Relaxed structures from a DFT study of interstitial H near the interface of Si3N4 on Si(111)

They can include metastable forms and reference structures, such as a clean host or a free molecule. Learned potentials proposed many of the starting structures, and made any amorphous part.

A periodic cell (H51N166Si344, net moment 1 μB), relaxed in HSE06:
561
Lattice="11.5491 13.3358 0 -11.5491 13.3358 0 -0.9832 0.6514 26.3475" pbc="T T T"
Si -4.213 19.701 0.236
Si -4.119 6.515 0.449
Si -0.443 20.024 0.428
Si 1.621 3.412 0.49
Si -0.406 6.698 0.463
Si 1.6 16.743 0.48
Si 3.61 6.938 0.56
Si 3.597 20.27 0.558
Si -0.3 0.364 0.746
Si -5.863 10.213 0.71
Si 1.786 10.2 0.652
Si -0.324 13.666 0.724
Si -6.28 16.935 0.687
Si 5.281 16.952 0.707
Si 1.771 23.525 0.65
Si 5.673 10.269 0.763
Si -8.056 13.529 0.772
Si 3.483 13.565 0.786
Si -2.226 10.248 0.925
Si -2.199 3.405 0.999
Si -2.215 16.753 0.963
Si -2.185 23.651 0.992
Si -4.059 13.531 1.137
Si 1.644 5.711 1.182
Si 7.494 13.545 1.162
Si 1.617 19.043 1.165
Si -0.229 9.014 1.258
Si -0.237 22.336 1.258
Si -4.071 8.863 1.388
Si -7.87 9.113 1.447
Si 3.691 9.116 1.46
Si -9.972 12.408 1.494
Si -6.078 12.413 1.544
Si 1.577 12.419 1.498
Si -6.119 19.101 1.513
Si -2.299 19.075 1.522
Si 5.438 19.117 1.521
Si -2.223 5.684 1.591
Si 5.452 12.463 1.565
Si -8.064 15.727 1.566
Si -4.288 15.828 1.583
Si 3.475 15.76 1.572
Si 7.267 15.836 1.613
Si -0.207 2.46 1.724
Si -0.237 15.779 1.704
Si 7.481 9.238 1.779
Si -2.113 12.438 1.793
Si 9.467 12.503 1.823
Si 1.672 5.719 3.666
Si -0.224 9.036 3.715
Si 1.654 19.053 3.653
Si -0.227 22.375 3.721
Si -4.101 9 3.79
Si -7.916 9.074 3.809
Si 3.636 9.086 3.823
Si -2.198 5.736 3.929
Si -9.915 12.42 3.866
Si -6.063 12.43 3.884
Si 1.627 12.423 3.868
Si 5.478 12.45 3.91
Si -7.988 15.755 3.912
Si -4.162 15.781 3.925
Si 3.549 15.758 3.917
Si -6.03 19.117 3.877
Si -2.231 19.094 3.878
Si 5.506 19.108 3.885
Si -0.237 2.417 4.033
Si -0.251 15.75 4.014
Si 7.388 15.782 3.951
Si 7.45 9.111 4.064
Si -2.123 12.413 4.074
Si 9.436 12.435 4.106
Si 1.694 7.931 4.539
Si 1.69 21.263 4.534
Si 3.574 4.655 4.63
Si -2.149 7.972 4.62
Si -7.975 11.292 4.61
Si -4.125 11.268 4.595
Si 3.569 11.303 4.623
Si -0.259 18.007 4.625
Si 3.556 17.989 4.629
Si -0.228 4.663 4.658
Si -6.026 7.978 4.675
Si 5.506 7.981 4.719
Si -0.217 11.232 4.685
Si 7.422 11.371 4.728
Si -9.873 14.62 4.745
Si -6.06 14.647 4.7
Si 1.664 14.625 4.743
Si -2.22 14.665 4.738
Si 5.48 14.663 4.721
Si -4.133 17.987 4.703
Si 7.415 17.989 4.715
Si -2.135 21.31 4.661
Si -0.211 24.572 4.693
Si 9.339 14.682 4.765
Si 1.691 7.931 6.935
Si 1.69 21.264 6.93
Si -0.257 4.635 7.023
Si 3.585 4.624 7.02
Si -6.037 7.975 7.028
Si -2.173 7.96 6.985
Si -7.961 11.293 6.953
Si -4.139 11.296 6.97
Si -0.238 11.29 7.025
Si 3.586 11.3 6.966
Si -4.11 17.974 7.049
Si -0.269 17.972 7.001
Si 3.578 17.963 7.018
Si -2.161 21.292 7.015
Si -0.236 24.628 7.032
Si -4.112 4.639 7.059
Si 5.499 7.974 7.062
Si 7.409 11.353 7.069
Si -9.873 14.629 7.09
Si -6.039 14.644 7.052
Si -2.216 14.64 7.087
Si 1.671 14.632 7.088
Si 5.506 14.655 7.073
Si 9.337 14.651 7.113
Si -2.199 10.194 7.711
Si 1.686 10.164 7.723
Si -2.197 23.536 7.728
Si 1.689 23.497 7.719
Si 3.592 6.826 7.822
Si -4.114 6.863 7.793
Si -0.236 6.85 7.764
Si -6.052 10.205 7.797
Si 5.492 10.214 7.82
Si -11.812 13.535 7.847
Si -7.939 13.489 7.794
Si -0.266 13.534 7.838
Si 3.604 13.496 7.804
Si 1.644 16.873 7.841
Si -4.115 20.196 7.798
Si -0.228 20.178 7.776
Si 3.601 20.168 7.803
Si -2.19 3.53 7.874
Si 1.654 3.532 7.851
Si -4.144 13.507 7.859
Si 7.404 13.552 7.923
Si -6.02 16.868 7.856
Si -2.193 16.855 7.858
Si 5.522 16.878 7.867
Si -2.203 10.192 10.033
Si 1.684 10.192 10.046
Si -2.2 23.529 10.047
Si 1.686 23.525 10.041
Si -4.137 6.842 10.143
Si -0.237 6.832 10.111
Si -7.923 13.476 10.127
Si 3.624 13.48 10.137
Si -4.137 20.176 10.145
Si -0.23 20.162 10.118
Si 1.641 3.532 10.228
Si 3.616 6.795 10.186
Si -6.056 10.2 10.16
Si 5.488 10.204 10.179
Si -11.807 13.565 10.217
Si -0.26 13.565 10.21
Si -2.206 16.825 10.237
Si -5.985 16.859 10.243
Si 1.638 16.87 10.222
Si 3.622 20.134 10.172
Si -2.207 3.496 10.251
Si -4.152 13.494 10.253
Si 7.396 13.518 10.3
Si 5.561 16.865 10.254
Si -0.257 9.091 10.717
Si -0.253 22.424 10.718
Si -7.992 9.037 10.836
Si 3.552 9.036 10.846
Si -4.106 9.078 10.837
Si -7.941 15.707 10.828
Si 3.605 15.712 10.836
Si -4.107 22.413 10.841
Si -2.195 5.755 10.878
Si -9.858 12.405 10.874
Si -2.178 12.379 10.879
Si 1.688 12.408 10.878
Si 9.371 12.384 10.892
Si -2.195 19.084 10.869
Si 1.675 5.765 11.02
Si 1.685 19.1 11.018
Si -0.281 2.455 11.124
Si -6.078 12.374 11.107
Si 5.467 12.38 11.124
Si -0.281 15.79 11.12
Si -6.003 19.07 11.111
Si 5.546 19.076 11.113
Si -4.105 15.694 11.155
Si 7.443 15.713 11.187
Si -0.288 9.086 13.004
Si -0.286 22.421 13.004
Si -7.949 15.696 13.125
Si 3.604 15.698 13.135
Si 3.468 22.386 13.149
Si -2.199 5.81 13.198
Si -4.158 9.088 13.154
Si 3.466 9.053 13.157
Si -2.173 12.347 13.2
Si 9.375 12.352 13.213
Si -9.884 12.454 13.209
Si 1.665 12.459 13.215
Si -2.198 19.141 13.187
Si -4.158 22.422 13.159
Si 1.767 5.809 13.407
Si 1.773 19.143 13.405
Si -6.156 12.325 13.542
Si -0.302 2.576 13.561
Si 5.394 12.329 13.557
Si -4.083 15.643 13.63
Si -0.3 15.909 13.559
Si -5.956 19.075 13.556
Si 5.594 19.078 13.56
Si 7.467 15.655 13.654
Si -2.191 8.051 13.878
Si -0.203 11.258 13.888
Si -2.19 21.382 13.873
Si -0.205 24.594 13.889
Si -6.12 8.098 13.997
Si 5.428 8.097 14
Si -4.106 11.256 14.008
Si 7.444 11.254 14.016
Si -9.884 14.704 14.021
Si 1.669 14.709 14.033
Si 1.52 8.068 14.076
Si -7.907 17.82 14.086
Si 3.645 17.822 14.096
Si 1.521 21.402 14.072
Si -0.259 5.037 14.21
Si -8.165 11.124 14.172
Si 3.385 11.129 14.177
Si -0.257 18.372 14.201
Si -3.914 4.659 14.35
Si -2.018 14.399 14.292
Si 9.53 14.405 14.306
Si -6.231 14.556 14.328
Si 5.322 14.56 14.345
Si -3.913 17.986 14.33
H -3.926 11.061 15.478
H 7.626 11.059 15.486
N -1.877 8.222 15.595
N -6.166 8.709 15.616
N 5.383 8.709 15.62
N 0.148 11.224 15.625
N -1.875 21.554 15.59
N 0.145 24.561 15.626
N -9.587 14.776 15.726
N 1.965 14.787 15.74
N -8.013 17.207 15.685
N 3.543 17.212 15.696
N -0.551 5.87 15.822
N 1.028 8.433 15.794
N -8.552 10.453 15.811
N 2.997 10.456 15.815
N -1.71 13.573 15.848
H -4.44 15.441 15.785
H 7.114 15.46 15.808
N -0.55 19.205 15.813
N 1.03 21.768 15.79
N 9.839 13.58 15.863
N -3.45 4.794 16.042
H -2.183 9.114 15.97
N -3.448 18.115 16.021
H -2.18 22.447 15.962
N -6.762 14.568 16.057
N 4.79 14.572 16.074
H -5.402 8.383 16.201
H 6.145 8.38 16.206
Si -0.431 7.615 16.311
Si 1.325 10.107 16.32
Si -8.203 15.569 16.296
Si 3.352 15.576 16.314
Si -0.428 20.948 16.305
Si 1.324 23.442 16.316
H -10.016 14.113 16.373
H 1.537 14.121 16.385
Si -7.252 9.57 16.626
Si 4.299 9.575 16.629
Si -1.83 18.334 16.636
H -0.289 3.179 16.682
Si -1.829 5.002 16.65
Si -0.587 12.392 16.661
H -0.274 16.525 16.663
Si -0.589 25.729 16.664
N -4.37 15.546 16.795
N 7.177 15.563 16.818
N -1.261 3.386 16.87
N -1.248 16.721 16.851
Si -2.793 13.351 17.187
Si 8.761 13.36 17.206
Si -4.426 17.242 17.243
N -4.512 12.994 17.267
N 7.042 13.004 17.28
Si 7.12 17.258 17.267
Si -7.51 17.708 17.275
Si 4.043 17.719 17.285
Si -5.603 14.472 17.367
Si 5.951 14.479 17.385
H 3.234 7.626 17.508
H -3.36 7.875 17.538
N -5.902 17.905 17.494
N 5.648 17.929 17.512
H 3.24 20.953 17.512
H -3.36 21.225 17.527
H -8.035 12.412 17.579
H 3.521 12.411 17.582
H 2.018 5.433 17.65
N -6.332 10.56 17.682
N 5.22 10.565 17.686
N -1.887 11.895 17.654
N -10.902 13.048 17.732
N 0.646 13.047 17.735
H 2.02 18.763 17.673
N -1.884 25.239 17.668
N 3.661 8.503 17.79
N 3.665 21.833 17.789
N -8.293 16.193 17.878
N 3.272 16.203 17.897
N 2.954 5.517 18.028
N -0.706 8.153 18.043
N 0.992 10.397 18.021
Si -4.937 11.491 18.041
Si 6.614 11.497 18.047
N 2.959 18.859 18.038
N -0.704 21.487 18.036
N 0.991 23.731 18.017
N -1.983 19.146 18.148
N -1.973 5.808 18.166
H -11.245 13.876 18.211
H 0.304 13.876 18.213
Si -1.897 2.704 18.298
Si -1.881 16.027 18.272
Si -2.27 7.433 18.399
N -2.157 14.357 18.421
N 9.39 14.366 18.446
Si -2.272 20.773 18.384
N -3.698 10.347 18.526
N 7.851 10.352 18.532
N -8.331 12.145 18.51
N 3.222 12.146 18.514
N -3.365 3.603 18.649
N -3.351 16.927 18.617
Si -9.997 11.927 18.709
Si 1.556 11.928 18.712
H -1.496 5.365 18.941
H -1.526 18.699 18.934
Si 0.09 9.334 19.037
N -6.418 14.751 19.005
N 5.142 14.756 19.026
Si 0.091 22.666 19.032
Si -2.306 11.203 19.13
H 0.166 16.821 19.148
Si -2.306 24.541 19.139
H 0.146 3.514 19.173
Si -7.098 11.145 19.178
Si 4.454 11.146 19.185
Si -7.104 8.374 19.297
Si 4.44 8.372 19.296
N -0.592 2.88 19.445
N -5.414 8.102 19.372
Si -7.79 15.87 19.437
N -0.567 16.179 19.418
N -5.418 21.433 19.36
N -5.662 12.05 19.486
N 5.89 12.052 19.493
H -4.212 14.408 19.533
Si 3.779 15.882 19.457
H 7.335 14.405 19.554
Si 3.084 5.563 19.737
Si -4.199 9.242 19.677
Si 3.098 18.905 19.747
Si -4.204 22.574 19.673
Si -2.854 13.986 19.927
H -9.925 15.091 19.92
H 1.655 15.074 19.933
N -3.069 7.772 19.996
N -1.201 10.15 20.001
Si 8.693 13.99 19.954
N -3.072 21.103 19.982
N -1.201 23.48 19.999
N 3.71 7.113 20.141
Si -3.732 17.489 20.149
Si -3.751 4.162 20.182
Si -5.967 13.569 20.162
Si 5.592 13.569 20.181
N -7.477 17.474 20.241
N 3.719 20.456 20.15
N -4.93 5.403 20.303
N -7.422 9.803 20.265
N 4.13 9.8 20.268
N -2.957 12.314 20.303
N 8.593 12.312 20.319
N 4.078 17.488 20.276
N -4.919 18.725 20.269
N 1.186 22.324 20.346
N 1.186 8.99 20.351
N -10.043 11.952 20.442
N 1.517 11.954 20.447
N 1.535 6.093 20.534
Si -4.714 7.005 20.475
N -9.11 15.301 20.49
N 2.465 15.297 20.503
N 1.546 19.431 20.527
Si -4.713 20.329 20.451
Si 2.208 7.677 20.825
H -2.466 7.88 20.817
Si 2.21 21.016 20.824
H -2.47 21.207 20.805
N -2.26 4.511 20.942
N -2.225 17.827 20.888
Si -1.172 3.146 21.017
Si -1.149 16.454 20.988
N -2.36 15.123 21.142
N -4.345 9.925 21.212
N 7.195 9.91 21.213
N 9.177 15.139 21.165
N -4.752 16.546 21.195
N 6.779 16.558 21.236
Si -6.029 17.708 21.177
Si 5.517 17.737 21.23
N 4.384 12.942 21.277
N -7.179 12.954 21.26
Si 1.367 10.473 21.371
Si 1.363 23.807 21.369
Si -8.782 12.502 21.613
Si 2.779 12.498 21.624
N -4.973 13.972 21.555
N 6.584 13.969 21.581
Si -3.811 11.539 21.702
Si 7.737 11.521 21.712
N 0.336 3.909 21.791
Si -1.334 10.099 21.779
N 0.357 17.23 21.772
Si -1.332 23.419 21.773
Si 0.668 5.568 21.903
Si 0.691 18.889 21.891
Si -7.781 9.639 22.03
Si 3.771 9.633 22.035
Si -3.922 15.274 21.953
Si 7.618 15.284 21.981
N -5.014 7.347 22.146
N -5.02 20.656 22.124
Si -9.472 15.284 22.206
Si 2.104 15.28 22.215
N -8.806 10.927 22.331
N 2.745 10.921 22.338
N 2.724 8.25 22.372
N 2.72 21.592 22.373
Si -2.111 5.034 22.528
N -0.835 6.204 22.524
Si -4.945 8.97 22.542
N 0.15 10.432 22.515
Si -2.073 18.341 22.473
N -0.813 19.522 22.501
Si -4.952 22.277 22.539
N 0.149 23.753 22.517
N -2.429 11.164 22.592
Si -6.058 13.131 22.563
Si 5.502 13.117 22.585
N -2.428 24.475 22.593
N -1.931 22.009 22.734
N -1.936 8.696 22.752
N -9.124 13.665 22.768
N 2.449 13.662 22.781
N -6.354 18.265 22.815
N 5.203 18.311 22.876
N -5.02 11.881 22.995
N 6.534 11.861 23.015
H 2.605 5.486 23.109
N -6.47 9.542 23.061
N 5.079 9.527 23.073
H 2.626 18.82 23.108
N 0.63 15.246 23.19
N -10.941 15.257 23.196
N -8.213 16.013 23.242
N -3.454 18.802 23.24
N -3.481 5.511 23.326
N 1.685 5.883 23.285
N 3.357 16.015 23.259
N 1.701 19.209 23.276
Si -5.069 19.356 23.312
N -1.591 3.61 23.406
Si -5.081 6.107 23.391
N -1.577 16.912 23.366
Si 0.107 3.525 23.492
Si 0.12 16.846 23.476
Si -1.067 20.786 23.63
Si -1.065 7.476 23.65
N -3.724 15.218 23.651
N 7.821 15.237 23.679
Si 1.969 7.543 23.773
Si -2.644 9.92 23.782
Si 1.967 20.871 23.769
Si -2.643 23.222 23.771
N -6.579 13.902 24.005
N 4.982 13.892 24.027
Si -8.246 14.404 24.024
Si 3.318 14.402 24.04
Si -7.146 17.169 23.981
Si 4.41 17.18 24.011
N 0.424 8.21 24.134
N -4.261 9.532 24.074
Si -5.604 10.65 24.063
Si 5.96 10.617 24.083
N 0.415 21.525 24.133
N -4.254 22.829 24.063
Si 0.186 9.945 24.175
Si 0.176 23.262 24.176
Si -5.18 14.856 24.548
Si -2.415 2.674 24.595
Si 6.37 14.857 24.572
Si -2.398 15.972 24.562
N -1.383 10.164 24.904
Si 0.607 15.046 24.898
Si -10.949 15.056 24.904
N -5.935 16.314 24.861
N 5.611 16.312 24.892
Si -3.178 18.961 24.928
N -1.395 23.477 24.906
Si -3.187 5.707 25.007
H 3.893 7.998 24.963
H -9.549 11.19 24.954
H 2.01 11.21 24.954
H 3.887 21.328 24.961
N -1.863 6.88 25.132
N -4.841 19.555 25.056
N -1.891 20.183 25.094
N 0.644 3.498 25.163
N -4.809 6.454 25.154
N 2.959 7.66 25.168
H -6.597 12.25 25.208
N 0.636 16.825 25.154
H -5.262 17.001 25.194
H 6.294 16.986 25.233
N 2.954 20.989 25.167
N 1.125 10.834 25.266
H -1.422 11.092 25.306
H 5.043 12.228 25.255
N -1.175 14.79 25.34
H -8.196 18.877 25.297
H 3.39 18.908 25.312
N 1.113 24.155 25.264
H -1.441 24.412 25.292
N -1.186 1.486 25.362
N 5.126 11.224 25.425
N -6.482 11.25 25.375
N -9.379 14.33 25.384
N 2.177 14.334 25.392
N -7.669 18.016 25.368
N 3.889 18.031 25.392
N -2.999 4.043 25.6
H -3.889 13.31 25.605
H 7.678 13.326 25.636
N -2.965 17.332 25.567
H -3.401 11.28 25.833
H 8.077 11.235 25.897
N -4.472 14.097 25.856
N 7.079 14.103 25.881
H -5.342 21.797 26.237
